Relaxed structures from a DFT study of Ga on As's site near the interface of Al2O3 on As-terminated GaAs(001)

They can include metastable forms and reference structures, such as a clean host or a free molecule. Learned potentials proposed many of the starting structures, and made any amorphous part.

A periodic cell (Al112As111Ga97H8O156, charge -2), relaxed in HSE06:
484
Lattice="11.3358 11.3358 0 -11.3358 11.3358 0 -0.0883 -0.3394 31.3893" pbc="T T T"
As -1.705 14.816 0.042
As -1.765 3.479 0.231
As 1.081 17.891 0.25
As 1.151 6.519 0.285
As -3.791 7.365 0.315
Ga -10.396 11.925 0.309
As -7.691 14.86 0.271
As 3.611 14.89 0.273
As -3.83 18.636 0.333
As 0.868 11.748 0.384
H 0.067 5.472 0.517
H 0.027 16.828 0.512
As -1.038 21.47 0.521
As -1.006 10.03 0.556
As -6.463 10.198 0.736
As 4.856 10.163 0.738
As -4.738 11.937 0.899
As 6.556 11.942 0.926
Ga -2.788 5.346 1.435
Ga -2.776 16.631 1.409
Ga -0.06 2.425 1.591
Ga -0.167 13.892 1.634
Ga 2.712 5.251 1.724
Ga 5.377 14.034 1.743
Ga 2.695 16.67 1.677
Ga -0.039 19.522 1.729
Ga 0.047 8.071 1.808
Ga -8.614 11.184 1.814
Ga -5.942 14.011 1.768
Ga -5.448 8.239 1.855
Ga 5.881 8.178 1.891
Ga 2.76 11.029 1.88
Ga 8.586 10.939 2.066
Ga -2.754 10.962 2.074
As -4.257 15.316 3.018
As 7.051 15.334 3.023
As 4.231 18.123 3.043
As -1.486 6.706 3.146
As 4.228 6.744 3.07
As -1.486 18.051 3.096
As 1.307 3.856 3.175
As 1.326 15.229 3.153
As 1.445 20.87 3.197
As 1.445 9.497 3.253
As -7.163 12.501 3.312
As -1.39 12.516 3.3
As 4.119 12.522 3.282
As 9.918 12.525 3.3
As 7.13 9.556 3.449
As -4.183 9.561 3.457
Ga -5.683 16.673 4.514
Ga 5.627 16.694 4.497
Ga -0.051 5.302 4.573
Ga 2.866 8.08 4.634
Ga 0.006 10.986 4.636
Ga -2.924 13.922 4.591
Ga 8.404 13.907 4.578
Ga -0.074 16.672 4.554
Ga 2.821 19.456 4.588
Ga -0.006 22.315 4.592
Ga -2.781 8.072 4.726
Ga -5.709 11.064 4.679
Ga 5.601 11.052 4.661
Ga -8.605 13.888 4.675
Ga 2.707 13.903 4.683
Ga -2.786 19.396 4.703
As -1.492 3.941 6.038
As 1.39 6.703 6.026
As -7.129 9.578 6.03
As 7.034 12.471 6.045
As -7.108 15.298 6.017
As -1.477 15.284 6.037
As 4.215 15.309 6.01
As 1.393 18.04 6.008
As -4.312 6.704 6.05
As -1.395 9.57 6.077
As 4.21 9.579 6.05
As -9.967 12.4 6.067
As 1.372 12.411 6.089
As -4.266 12.468 6.063
As -4.301 18.037 6.053
As -1.401 20.901 6.054
Ga -0.068 2.489 7.438
Ga -5.704 8.176 7.443
Ga 8.474 11.001 7.425
Ga -5.711 13.876 7.448
Ga 5.61 13.876 7.443
Ga 0.008 19.479 7.441
Ga -2.887 5.32 7.481
Ga 2.812 5.333 7.471
Ga 0.018 8.143 7.46
Ga 5.644 8.169 7.453
Ga -8.535 10.994 7.467
Ga -2.847 11.011 7.455
Ga 2.803 10.992 7.488
Ga -0.073 13.837 7.458
Ga -2.882 16.657 7.487
Ga 2.796 16.673 7.468
As 1.372 3.898 8.867
As -1.445 6.754 8.867
As 4.219 6.77 8.89
As -4.276 9.586 8.869
As 1.394 9.56 8.901
As 7.062 9.589 8.87
As -7.105 12.433 8.867
As -1.455 12.418 8.908
As 4.227 12.438 8.877
As 9.87 12.412 8.884
As -4.296 15.248 8.907
As 1.373 15.237 8.879
As 7.032 15.248 8.899
As -1.439 18.09 8.867
As 4.215 18.104 8.883
As 1.393 20.892 8.884
Ga -0.048 5.318 10.281
Ga -2.859 8.162 10.289
Ga 2.807 8.165 10.33
Ga -5.676 11.031 10.285
Ga -0.04 10.964 10.3
Ga 5.661 11.03 10.288
Ga -8.535 13.83 10.29
Ga -2.883 13.831 10.32
Ga 2.797 13.83 10.303
Ga 8.451 13.826 10.306
Ga -5.694 16.696 10.301
Ga -0.05 16.658 10.288
Ga 5.637 16.695 10.297
Ga -2.857 19.497 10.287
Ga 2.801 19.501 10.32
Ga -0.046 22.297 10.279
As -1.505 3.951 11.716
As -4.256 6.743 11.734
As 1.377 6.711 11.719
As -7.104 9.618 11.694
As -1.477 9.567 11.74
As 4.233 9.621 11.701
As -9.953 12.375 11.677
As 1.386 12.377 11.694
As -7.113 15.281 11.702
As -1.502 15.291 11.726
As 4.223 15.282 11.706
As 1.379 18.05 11.72
As -4.254 18.081 11.737
As -1.475 20.904 11.735
As -4.259 12.406 11.761
As 7.078 12.408 11.759
Ga -0.094 2.452 13.013
Ga -0.094 13.792 13.023
Ga -0.085 8.088 13.114
Ga -5.656 8.227 13.076
Ga 5.681 8.227 13.081
Ga -8.509 11.016 13.139
Ga -5.657 13.908 13.109
Ga 5.68 13.907 13.11
Ga -0.085 19.427 13.112
Ga -2.897 5.331 13.247
Ga 2.797 5.315 13.161
Ga -2.852 10.983 13.222
Ga 2.829 11.016 13.152
Ga 8.484 10.981 13.218
Ga 2.796 16.653 13.163
Ga -2.897 16.671 13.252
As 1.355 3.771 14.437
As 1.356 15.111 14.443
As 4.287 6.815 14.498
As 1.37 9.502 14.466
As -7.088 12.531 14.493
As 4.249 12.534 14.502
As 4.289 18.151 14.496
As 1.371 20.84 14.46
As -4.308 9.547 14.628
As 7.028 9.548 14.63
As -1.392 12.429 14.557
As 9.945 12.427 14.552
As -1.439 6.731 14.675
As -4.305 15.225 14.695
As 7.031 15.224 14.696
As -1.439 18.071 14.675
Ga -0.118 5.034 15.906
Ga 2.823 8.179 15.908
Ga 0.1 10.973 15.92
Ga -5.683 11.141 15.915
Ga 5.652 11.139 15.92
Ga -0.118 16.376 15.909
Ga 2.825 19.516 15.901
Ga 0.102 22.307 15.918
Ga -8.55 13.833 15.997
Ga 2.786 13.839 16.005
Ga -5.851 16.652 16.024
Ga 5.481 16.652 16.024
Ga -2.804 8.23 16.133
Ga -2.808 13.766 16.102
Ga 8.529 13.761 16.099
Ga -2.804 19.566 16.133
As 1.925 6.062 16.995
As 1.923 17.408 16.994
As -7.654 10.207 17.15
As -1.799 10.183 17.151
As 3.677 10.208 17.155
As 9.54 10.181 17.151
As 3.68 4.363 17.433
As -9.472 11.932 17.405
As 1.861 11.936 17.409
As 3.676 15.708 17.44
As -1.206 3.582 17.511
As -4.283 6.674 17.509
As -1.204 14.922 17.513
As -4.277 18.008 17.512
As -4.304 12.357 17.567
As 7.034 12.354 17.569
H -5.4 13.439 17.758
H 5.941 13.437 17.763
H 1.456 6.319 18.411
H 1.459 17.678 18.406
Al -2.635 5.198 18.581
Al -2.631 16.532 18.595
Al -1.304 9.846 19.413
Al -1.305 21.169 19.412
Al -7.1 10.248 19.497
Al 4.231 10.259 19.501
O -1.594 6.106 19.675
Al -4.948 7.379 19.723
Al 6.385 7.383 19.72
O -1.594 17.434 19.698
O -0.441 8.331 19.938
O -0.445 19.656 19.941
O -6.281 8.71 19.995
O 5.056 8.722 19.997
O -3.146 4.331 20.148
O -2.932 10.126 20.12
O 8.401 10.123 20.117
O -6.033 11.61 20.096
O 5.298 11.62 20.094
O 2.233 7.486 20.222
O -8.765 10.279 20.167
O 2.567 10.298 20.18
O -3.144 15.663 20.156
O 2.228 18.797 20.239
Al -4.066 11.456 20.287
Al 7.27 11.459 20.278
O -8.606 13.311 20.262
O 2.728 13.314 20.276
Al 1.182 9.068 20.393
O 0.061 10.647 20.414
Al -9.847 11.883 20.419
Al 1.481 11.896 20.423
O -5.856 14.575 20.424
O 5.484 14.577 20.437
Al 1.183 20.389 20.384
O 0.07 21.968 20.403
O -6.211 6.245 20.462
O 5.116 6.252 20.452
O 0.265 1.94 20.627
O 0.361 4.62 20.614
O -3.079 12.93 20.569
O 8.256 12.932 20.57
Al -6.892 13.119 20.579
Al 4.444 13.125 20.586
O 0.261 13.286 20.616
O 0.364 15.952 20.63
Al -7.4 7.54 20.704
Al 3.936 7.552 20.703
O 2.845 4.665 20.791
Al 1.558 5.897 20.766
O -3.596 7.742 20.783
O 7.735 7.734 20.785
Al -4.087 14.397 20.817
Al 7.256 14.402 20.827
O 2.851 15.997 20.832
Al 1.558 17.221 20.813
Al 1.536 3.252 20.938
Al -1.446 4.752 20.908
Al -1.748 7.419 20.893
Al -1.443 16.085 20.93
Al -1.751 18.744 20.915
Al 1.535 14.586 20.963
Al 4.59 4.689 21.134
Al 4.599 16.023 21.157
Al -1.352 1.647 21.299
Al -1.35 12.988 21.293
Al -3.464 9.228 21.86
Al 7.865 9.229 21.85
O -1.641 3.265 22.062
O -1.608 6.058 22.142
O -1.73 8.893 22.132
O -4.123 10.91 22.117
O 7.195 10.91 22.102
O -1.64 14.595 22.067
O -1.741 20.212 22.125
O 1.054 9.04 22.165
O -1.592 17.381 22.176
O 1.057 20.359 22.155
O -9.52 11.93 22.276
O 1.782 11.952 22.291
O -6.924 13.033 22.347
O -7.57 7.711 22.435
O 3.766 7.73 22.434
Al -0.408 10.113 22.387
O 4.404 13.043 22.356
Al -0.413 21.418 22.368
O 1.354 6.363 22.477
O -1.188 11.729 22.497
O 10.126 11.688 22.467
O 1.337 17.681 22.524
O -4.321 14.247 22.59
O 7.021 14.257 22.602
O -6.5 15.867 22.849
O 1.494 3.433 22.877
O -7.166 10.231 22.924
O 4.153 10.25 22.935
O 1.475 14.767 22.902
O 4.862 15.86 22.87
Al 2.074 7.909 23.012
Al -7.894 11.714 23.037
Al 3.415 11.73 23.03
Al 2.074 19.232 23.012
O -4.652 8.512 23.165
O 6.675 8.521 23.157
Al -6.393 8.794 23.271
Al 4.938 8.815 23.271
Al -2.752 3.067 23.43
Al -5.876 13.94 23.447
Al -2.764 14.394 23.419
Al 1.386 1.779 23.545
Al 5.46 13.95 23.451
Al 1.344 13.122 23.582
Al 1.327 5.06 23.669
Al -3.814 11.551 23.748
Al 7.508 11.553 23.732
Al 1.317 16.382 23.728
Al -1.801 5.957 23.863
Al -1.791 17.265 23.906
O -0.131 10.32 24.187
O -2.692 12.875 24.223
O 8.645 12.865 24.195
O -0.166 21.591 24.168
O -5.316 12.265 24.349
O -2.823 4.528 24.368
O 6.015 12.269 24.355
O -2.84 15.843 24.36
O -2.583 18.724 24.443
O -0.017 1.695 24.517
O -2.577 7.399 24.451
O 8.636 10.394 24.536
Al -1.284 11.735 24.545
Al 10.04 11.696 24.494
O -8.567 12.468 24.497
O 2.745 12.467 24.5
Al 4.605 5.059 24.59
O -0.216 5.437 24.569
O 2.748 5.601 24.587
O -2.673 10.406 24.559
O -0.031 13.12 24.622
Al 4.623 16.385 24.612
O 2.775 16.913 24.599
O 2.06 8.486 24.662
O -0.231 16.701 24.66
O 2.057 19.791 24.66
Al -4.595 7.666 24.828
Al 6.747 7.669 24.813
O -6.406 8.234 24.937
O 4.928 8.247 24.937
O -6.334 14.67 24.945
O -5.023 5.932 25.038
O 4.987 14.653 24.962
O -5.044 17.277 25.005
Al -2.212 20.216 25.331
Al -2.215 8.884 25.35
Al 0.779 9.514 25.4
Al 0.771 20.824 25.387
Al -7.867 9.012 25.807
Al 3.479 8.998 25.807
Al -3.831 16.239 25.827
Al -3.792 4.907 25.86
O -7.077 10.591 25.938
O 4.242 10.595 25.934
Al -5.724 11.7 25.988
Al 5.604 11.698 25.988
Al -8.48 11.882 26.203
Al 2.857 11.878 26.188
Al -0.048 1.958 26.28
O -3.751 8.501 26.271
O 7.581 8.509 26.258
O -0.603 8.75 26.294
O -9.4 10.319 26.337
O -0.61 20.057 26.279
Al -0.497 5.081 26.355
Al 2.717 6.009 26.392
O 1.917 10.339 26.387
Al -0.019 13.31 26.409
Al 2.75 17.355 26.391
O 4.154 5.043 26.452
O -1.027 11.835 26.503
O 10.289 11.825 26.454
O 4.175 16.37 26.486
Al -0.506 16.459 26.512
O -0.755 3.447 26.614
O -2.287 5.639 26.632
O -2.345 16.959 26.595
Al -6.567 14.735 26.728
Al 4.763 14.721 26.74
O 1.645 1.837 26.804
O 4.46 12.848 26.829
O -6.87 12.857 26.794
O 1.71 13.198 26.82
O -4.34 11.388 26.903
O 6.972 11.376 26.916
O 1.102 5.59 26.961
O 3.148 7.671 26.958
O -0.721 14.797 26.956
O -4.754 15.19 26.956
O 6.588 15.181 26.974
O 1.156 16.932 26.959
O 3.179 19.008 26.951
Al -3.603 8.362 27.999
Al 7.721 8.396 27.988
Al -0.212 8.67 28.117
Al -0.221 20.034 28.106
Al 10.295 11.656 28.239
Al -0.999 11.63 28.276
Al -2.458 5.604 28.411
O -7.408 14.518 28.394
O 3.782 14.488 28.417
Al -2.505 16.991 28.374
O -3.878 6.696 28.5
O -3.909 18.071 28.495
Al 1.549 2.261 28.567
O -1.915 8.583 28.626
Al 6.936 11.447 28.632
Al -4.385 11.464 28.621
Al 1.722 13.69 28.565
O -0.779 16.851 28.615
O -1.931 19.934 28.611
O 0.191 21.701 28.576
O -0.278 1.848 28.695
O 1.032 7.585 28.68
O 0.208 10.328 28.663
Al -6.872 12.749 28.702
Al 4.45 12.728 28.739
O -0.131 13.099 28.702
Al -4.514 14.905 28.731
O 1.046 18.96 28.663
Al 2.973 19.052 28.745
O -0.783 5.425 28.838
Al 2.951 7.685 28.759
Al 6.827 14.896 28.752
O -2.839 3.982 28.912
Al 1.041 5.686 28.901
O -8.651 12.236 28.935
O -2.839 15.358 28.872
Al 1.055 17.082 28.908
O 2.908 5.863 29.028
O -6.177 11.105 28.982
O 5.133 11.086 28.987
O -5.048 13.248 28.957
O 6.233 13.255 28.974
O -2.524 11.324 29.102
O 8.773 11.331 29.079
O 2.665 12.225 29.063
Al -0.795 14.872 29.058
O 1.062 15.226 29.131
O 2.921 17.235 29.055
O 1.07 3.839 29.195
O -4.216 9.517 29.197
O 7.092 9.517 29.214
O -6.476 7.784 29.286
O 4.825 7.774 29.294
O -8.367 9.433 29.318
Al -0.823 3.555 29.412
O 2.936 9.414 29.369
O -5.637 16.202 29.409
O 5.677 16.19 29.409
Al 3.939 4.476 29.622
Al 1.759 10.741 29.564
Al -9.574 10.761 29.564
Al 3.915 15.83 29.627
Al -5.212 6.57 29.747
Al 4.756 9.533 29.735
Al -6.573 9.553 29.732
Al 6.111 6.571 29.758
Al -2.547 9.708 29.963
Al 8.791 9.72 29.97
H -4.42 11.79 30.843
H 6.829 11.77 30.855
